{"formula": "MnCo3", "sg": "Fm-3m", "xc": "r²SCAN", "3d orbital population per Mn atom (occupied states)": 5.8, "Mn 3d-band center vs. E_F (occupied states) [eV]": -2.40, "3d orbital population per Co atom (occupied states)": 7.7, "Co 3d-band center vs. E_F (occupied states) [eV]": -3.00}
{"formula": "PdSO4", "sg": "P42/m", "xc": "r²SCAN", "elastic tensor component C11 [GPa]": 52.6, "elastic tensor component C12 [GPa]": -2.0, "elastic tensor component C13 [GPa]": 29.8, "elastic tensor component C33 [GPa]": 161, "elastic tensor component C44 [GPa]": 10.2, "elastic tensor component C66 [GPa]": 9.7}
{"formula": "C7H7NO6Zn", "sg": "C2/c", "xc": "r²SCAN+rVV10", "formation energy per atom [eV atom⁻¹]": -0.71}
{"formula": "AcAgOSe", "sg": "P4/nmm", "xc": "r²SCAN", "calculated direct gap E_g^dir [eV]": 1.47, "calculated fundamental gap including spin–orbit effects [eV]": 1.35}
{"formula": "4H-germanium", "xc": "HSE", "calculated energy band gap [eV]": 0.57}
{"formula": "MgMnIn4Se8", "sg": "R3m", "xc": "r²SCAN+rVV10", "volume dependence of the magnetic moment, ∂ln m/∂ln V": 0.08, "bulk modulus under hydrostatic loading [GPa]": 62.1}
{"formula": "Cs2TlNi2F7", "sg": "I4/mmm", "xc": "r²SCAN+U shifted to the HSE06 gap", "direct absorption onset at α = 1 μm⁻¹ [eV]": 5.02, "calculated blueshift of the absorption onset from the bandgap [eV]": 0.00, "direct absorption onset at α = 10 μm⁻¹ [eV]": 6.34, "linear absorption coefficient (direct transitions, 589 nm) [per μm]": 0.00, "ideal solar conversion efficiency of a 0.5 micron thick PV cell without phonon-assisted absorption [%]": 0.0}
{"formula": "Cs4KCuSb2", "sg": "R-3m", "xc": "r²SCAN+rVV10", "avg. Bader vol. (Cs) [Å^3]": 41.0, "avg. Bader vol. (K) [Å^3]": 27.1, "avg. Bader vol. (Cu) [Å^3]": 25.6, "avg. Bader vol. (Sb) [Å^3]": 60.8}
{"formula": "Cu2AlSe2S", "sg": "Cc", "xc": "r²SCAN", "compression modulus [GPa]": 76}
{"formula": "ZrAgAu2", "sg": "Pmmn", "xc": "r²SCAN", "reflectance at a wavelength of 450 nm [%]": 47, "reflectance at a wavelength of 550 nm [%]": 56, "reflectance at a wavelength of 633 nm [%]": 54, "reflectance at a wavelength of 650 nm [%]": 55}
{"formula": "C6H8ClCuN2", "sg": "C2/c", "xc": "HSE", "calculated direct gap E_g^dir [eV]": 2.56, "calculated fundamental gap including spin–orbit effects [eV]": 2.55}
{"formula": "Th2RuSe", "sg": "R-3m", "xc": "r²SCAN+rVV10", "reflectance dip wavelength [nm]": 460, "dip reflectivity R_dip [%]": 39}
{"formula": "Mg8Ni2In3", "sg": "Cmmm", "xc": "r²SCAN", "avg. Bader vol. (Mg) [Å^3]": 8.4, "avg. Bader vol. (Ni) [Å^3]": 42.9, "avg. Bader vol. (In) [Å^3]": 40.6}
{"formula": "C18H38N4O7", "sg": "C2", "xc": "r²SCAN+rVV10", "electron band mass [m_e]": 8.60}
{"formula": "C15H13ClN2O2S", "sg": "P-1", "xc": "HSE", "calculated direct gap E_g^dir [eV]": 3.23, "calculated fundamental gap including spin–orbit effects [eV]": 3.06}
{"formula": "YbNiIn4", "sg": "Cmcm", "xc": "r²SCAN", "real part of the dielectric constant at a wavelength of 633 nm": -9.0, "optical dielectric constant (imaginary part, 633 nm)": 26}
{"formula": "C12H10Br2N2Zn", "sg": "P-1", "xc": "HSE", "calculated energy band gap [eV]": 2.85}
{"formula": "Ba8As4OF2", "sg": "I4/mmm", "xc": "r²SCAN+rVV10", "formation energy per atom [eV atom⁻¹]": -2.11}
{"formula": "Sr2Pd6SiP", "sg": "R-3m", "xc": "r²SCAN", "calculated energy band gap [eV]": 0.00}
{"formula": "Zr2S3", "sg": "R-3", "xc": "r²SCAN", "atomic volume [A^3/atom]": 21.1}
{"formula": "Ca2TiRh5B2", "sg": "P4/mbm", "xc": "r²SCAN", "mean net atomic charge of Ca from Bader analysis [e]": 1.30, "mean net atomic charge of Ti from Bader analysis [e]": 1.44, "mean net atomic charge of Rh from Bader analysis [e]": -0.77, "mean net atomic charge of B from Bader analysis [e]": -0.10}
{"formula": "BaPd9Ge2", "sg": "I41/amd", "xc": "r²SCAN", "orbital-resolved DOS at E_F for Ba 5d (eV⁻¹ per Ba atom)": 0.20, "orbital-resolved DOS at E_F for Pd 4d (eV⁻¹ per Pd atom)": 0.25, "orbital-resolved DOS at E_F for Ge 4s (eV⁻¹ per Ge atom)": 0.097, "orbital-resolved DOS at E_F for Ge 4p (eV⁻¹ per Ge atom)": 0.29}
{"formula": "Sc2RuPt", "sg": "Fm-3m", "xc": "r²SCAN", "plasma frequency [eV]": 4.07, "r.m.s. Fermi speed [×10⁵ m/s]": 6.90, "product of electrical resistivity ρ and carrier mean free path λ [×10⁻¹⁶ Ω m²]": 21.8}
{"formula": "BaPd2InGa", "sg": "P4/nmm", "xc": "r²SCAN", "avg. Bader vol. (Ba) [Å^3]": 25.6, "avg. Bader vol. (Pd) [Å^3]": 24.0, "avg. Bader vol. (In) [Å^3]": 22.8, "avg. Bader vol. (Ga) [Å^3]": 17.4}